orthorhombic Sr2CdSb2 in No. 36 | TASK | theoretical electronic band gap: 1.57 eV
monoclinic Ca2Ir2InSn3 in No. 8, neutral Sn interstitial, 32-atom supercell, referenced to the pure elements | r2SCAN+rVV10 | defect formation energy: 2.91 eV
tetragonal ordered Cs0.75K0.25NaSe0.5Te0.5 in No. 107 | PBEsol+D3(BJ) (remark: doubtful: it includes the strain energy of another functional's geometry) | heat of formation: -1.21 eV atom⁻¹
cubic LiZrPtGa (110) in No. 216, film thickness 11.1 Å | WC | theoretical electronic band gap: 0.00 eV
tetragonal Fe2CoAl4 in No. 139, neutral Fe monovacancy, 28-atom supercell, referenced to the pure elements | r2SCAN+rVV10 (remark: doubtful: it includes the strain energy of another functional's geometry) | defect formation energy: 0.32 eV
L12 Fe3Ge (311), film thickness 6.5 Å | HSE06 | work function Φ: 4.34 eV
ThCr2Si2-type BaRh2As2 (101) in No. 139, film thickness 11.5 Å | PBEsol | surface energy: 0.96 J m-2
CaAl2Si2-type BaMg2As2 (11-20), film thickness 11.2 Å | LDA | electron affinity: 2.87 eV
rhombohedral MgPb4S2Se3 (11-20) in No. 160, film thickness 4.2 Å | HISS+SOC (remark: doubtful: the cells may differ in a second way, such as a distortion that only some of them made, so their differences needn't come from the stated change) | ionization potential (IP): 5.71 eV
monoclinic K4AgAuP2 in No. 12, neutral Ag monovacancy, 32-atom supercell, referenced to the pure elements | PBEsol | defect formation energy: 1.32 eV
W in Pm-3n, Y substituting for W (14-fold site), 1 in 32 | HSE06 | mean density of states in a window of roughly ±0.4 eV centred on E_F: 0.356 states/eV per atom
monoclinic TiSnTaS6 in No. 8, neutral S monovacancy (next to 1 Ta and 2 Ti), supercell size: 27 atoms | rVV10 | mean density of states in a window of roughly ±0.4 eV centred on E_F: 0.315 states/eV per atom